DFT results

- monoclinic zirconium(IV) oxide in P2_1/c, defect pair of a N-for-O substitution and a Mg-for-Zr substitution, charge 0, spin 1/2, on the O site with 3 Zr at a mean 2.09 Å, about C1 symmetry, nucleus: N with 1 O at 1.37 Å, 2 Zr at 2.24 to 2.26 Å and 1 Mg at 2.39 Å, part of the defect and with the most spin: HSE06 net p spin on the atom (in its PAW sphere) 0.471 electrons